Simulation summary

- ScIn2AlN4 in P2/m, As substituting for N (next to 2 Al, 3 In and 1 Sc), 1 in 16: r²SCAN lattice constant a 5.548 Å, lattice constant b 3.335 Å, lattice constant c 5.536 Å, mean distance from the doped site to its 6 nearest neighbours 2.522 Å, change in volume per atom 8.587 %
- tetragonal AuPtZrHf in P4mm: r²SCAN lattice constant a 3.497 Å, lattice constant c 6.245 Å, density 14.39 g/cm³, mean distance to the nearest neighbour 2.804 Å, mean distance from Au to its 14 nearest neighbours 3.101 Å, mean distance from Pt to its 14 nearest neighbours 3.092 Å